{"formula": "Mg3BeC2", "sg": "Pn-3m", "xc": "PBEsol", "remark": "doubtful: the cell and its end members may not have kept one structure", "energy relative to the composition-weighted average of Mg2C and Be2C in their Fm-3m forms [meV/atom]": 243.4}